DFT results

crystal & functional & remark & phonon contribution to the thermal conductivity at 300 K [W/(m·K)] \\
\hline
amorphous Ni46Fe38B16 & r2SCAN & a learned potential made the glass; some cells are partly ordered; this method failed its lab check & 0.96 \\
amorphous Fe69Si16Ta10P5 & r2SCAN & a learned potential made the glass; this method failed its lab check & 0.72 \\
amorphous Co84Y16 & r2SCAN & a learned potential made the glass; this method failed its lab check & 0.73 \\
amorphous Ni78W8P14 & r2SCAN & a learned potential made the glass; this method failed its lab check & 0.85 \\
amorphous Co89Hf11 & r2SCAN & a learned potential made the glass; some cells are partly ordered; this method failed its lab check & 0.76 \\
amorphous Fe79B16C5 & r2SCAN & a learned potential made the glass; this method failed its lab check & 0.92 \\
amorphous Fe46Co38B16 & r2SCAN & a learned potential made the glass; this method failed its lab check & 0.95 \\
amorphous Fe65Nb20B15 & r2SCAN & a learned potential made the glass; this method failed its lab check & 0.78 \\
amorphous Cu55Zr16Co13B16 & r2SCAN & a learned potential made the glass; this method failed its lab check & 0.72 \\
amorphous Co86Zr14 & r2SCAN & a learned potential made the glass; some cells are partly ordered; this method failed its lab check & 0.88 \\
amorphous Co62Si14P24 & r2SCAN & a learned potential made the glass; this method failed its lab check & 0.77 \\
amorphous Co81B10P9 & r2SCAN & a learned potential made the glass; this method failed its lab check & 0.90 \\